1. clean (-111)-oriented monoclinic HfO2 surface, C atom (bonded to 3 F and C; one of 2 alike) of intact adsorbed hexafluoroacetylacetone (enol), surface coverage 0.76 nm⁻²: PBEsol ΔSCF on r2SCAN+rVV10 geometries (remark: not checked against measurements; at best metastable, as a reacted form is lower) core-level C 1s binding-energy shift relative to C bonded to 3 F and C in gaseous Hhfac, a mean over 2 such atoms -1.32 eV
2. Si2H6* dissociating into SiH3SiH2* and H* on Ru/Si-terminated RuSi (CsCl type) (110) precovered with 2.1 trimethylenemethane per square nanometre, 0.97 nm² cell, tmm: trimethylenemethane: rev-vdW-DF2 (remark: this method missed its lab check on clean surfaces' barriers) apparent activation energy relative to the gas-phase reactant -2.14 eV, transition-state energy relative to that on the clean surface, both referenced to the gas phase 0.18 eV
3. hexagonal SiC (P63mc), Ni interstitial at the Si-core 90° basal Shockley partial dislocation, 4H polytype, Burgers vector 1/3⟨1-100⟩, line along ⟨11-20⟩, glide plane (0001), core structure: glide set, with the single-period reconstruction, one defect per 12.3 Å of line: HSE06 on r2SCAN geometries (remark: not checked against measurements) charge transition level ε(+1/0) in the bulk, relative to the VBM 0.70 eV
4. a-InGaZnO (In:Ga:Zn = 1:4:1), Ga atom (bonded to 5 O; 3.91 Å from the defect) at an O vacancy (charge 0; the missing O was bonded to 3 Ga; nearest metals Ga at 1.5 Å, Ga at 1.6 Å, Ga at 2.6 Å, Ga at 3.5 Å and Zn at 3.5 Å): DFT-r2SCAN (remark: not checked against measurements; a learned potential made the glass; with the core hole its sign may differ) initial-state Ga 1s core-level binding energy shift relative to the Ga average in the defect-free film 0.14 eV, initial-state chemical shift of the Ga 1s XPS binding energy from the same atom's defect-free value -0.21 eV
5. Ag(111) (clean surface), ordered monolayer of the sulfonic acid C8H18O3S (R-SO3H → RSO3* + ½ H2, R = octyl): r2SCAN+rVV10 on rev-vdW-DF2 geometries (remark: this kind of calculation missed its lab check) packing density with the lowest energy per molecule among 3.47, 3.97 and 4.63 4.63 molecules/nm²
6. O-deficient t-ZrO2 (P42/nmc) with 1.56% of O sites vacant and uncompensated, constrained to polar-phase (001) (ε_biaxial = 0%), own most stable orientation, Zr32O63 per cell: DFT (LDA) (remark: the same calculation in r2SCAN+rVV10 missed its lab check) ΔE relative to the polar Pca2_1 film 21.4 meV per formula unit
7. gas-phase abstraction from Ga(CH3)3 by NH2 to form Ga(CH2)(CH3)2 and NH3: ωB97X-D3(BJ) entropy of the doublet transition state relative to the separated reactants at 298 K and 1 bar -154.7 J/(mol K), ΔZPE‡ (doublet, relative to separated reactants) 2.7 kJ mol⁻¹
8. rhombohedral LaAlO3, cobalt dopant on an aluminum site (Co_Al), at the chemical-potential limit giving the lowest formation energy, Δμ(Co) = 0 eV, Δμ(Al) = -5.19 eV (elemental references): r2SCAN with HSE06 band edges (remark: not checked against measurements) formation energy in the +1 charge state with the Fermi level at the valence band maximum -1.35 eV, formation energy in the 0 charge state with the Fermi level at the valence band maximum 0.01 eV, formation energy in the -1 charge state with the Fermi level at the valence band maximum 3.27 eV, formation energy in the -2 charge state with the Fermi level at the valence band maximum 8.02 eV, formation energy (E_F = E_g/2) 0.01 eV